Calculated properties

* beta-Sn [010](103) STGB: DFT (r2SCAN) (remark: not checked against measurements) perfect-crystal cleavage energy for the planes of the boundary 0.88 J/m2
* Σ7 (21-30)[0001] symmetric tilt grain boundary in hcp Ti: DFT (r2SCAN) (remark: not checked against measurements) perfect-crystal cleavage energy for the planes of the boundary 4.10 J/m2
* Σ13 (510)[001] symmetric tilt grain boundary in diamond-cubic C: DFT (r2SCAN) (remark: not checked against measurements) perfect-crystal cleavage energy for the planes of the boundary 10.95 J/m2
* Σ15 (5-12)[11-2] symmetric tilt grain boundary in diamond-cubic Si: DFT (r2SCAN) (remark: not checked against measurements) perfect-crystal cleavage energy for the planes of the boundary 3.20 J/m2
* the Σ5 (210)[001] symmetric tilt grain boundary in rutile SnO2: DFT (r2SCAN) (remark: not checked against measurements) perfect-crystal cleavage energy for the planes of the boundary 3.16 J/m2
* Σ5 (210)[001] symmetric tilt grain boundary in bcc Fe: DFT (r2SCAN) (remark: not checked against measurements) perfect-crystal cleavage energy for the planes of the boundary 5.05 J/m2
* the Σ25 (430)[001] symmetric tilt grain boundary in rock-salt ZrN: DFT (r2SCAN) (remark: not checked against measurements) perfect-crystal cleavage energy for the planes of the boundary 5.08 J/m2
* (43-74) twin boundary in WC-type TaN: DFT (r2SCAN) (remark: not checked against measurements) perfect-crystal cleavage energy for the planes of the boundary 7.15 J/m2
* the Σ99 (7 7 10)[1-10] symmetric tilt grain boundary in bcc Ta: DFT (r2SCAN) (remark: not checked against measurements) perfect-crystal cleavage energy for the planes of the boundary 5.93 J/m2
* Σ75 (7-51)[11-2] symmetric tilt grain boundary in rock-salt TaC: DFT (r2SCAN) (remark: not checked against measurements) perfect-crystal cleavage energy for the planes of the boundary 6.43 J/m2
* the (11-25)[1-100] symmetric tilt grain boundary in hcp Hf: DFT (r2SCAN) (remark: not checked against measurements) perfect-crystal cleavage energy for the planes of the boundary 4.40 J/m2
* the (305)[010] symmetric tilt grain boundary in C11b WSi2: DFT (r2SCAN) (remark: not checked against measurements) perfect-crystal cleavage energy for the planes of the boundary 5.62 J/m2
* hcp Zr (10-15)[1-210] symmetric tilt grain boundary: DFT (r2SCAN) (remark: not checked against measurements) perfect-crystal cleavage energy for the planes of the boundary 3.70 J/m2
* symmetric Σ33 [1-10] (441) tilt GB of fcc-Ag: DFT (r2SCAN) (remark: not checked against measurements) perfect-crystal cleavage energy for the planes of the boundary 2.11 J/m2
* (221)/[1-10] symmetric tilt GB of rutile TiO2: DFT (r2SCAN) (remark: not checked against measurements) perfect-crystal cleavage energy for the planes of the boundary 3.07 J/m2
* Σ29 (423)[11-2] symmetric tilt grain boundary in diamond-cubic Ge: DFT (r2SCAN) (remark: not checked against measurements) perfect-crystal cleavage energy for the planes of the boundary 2.36 J/m2